r2SCAN shifted to the HSE06 gap predicts that ScSe₂ in #12 has a zero-frequency electronic refractive index of 2.99, an ion-clamped dielectric constant of 8.93, a refractive index at 589 nm of 3.52, a birefringence Δn at long wavelengths of 0.609, a birefringence value (Δn) at λ = 589 nm of 0.909 and a direct optical absorption onset E_onset at 1 μm⁻¹ of 2.04 eV.
r²SCAN gives NpMgPbO₆ in #163 an E_f of -2.3 eV atom⁻¹.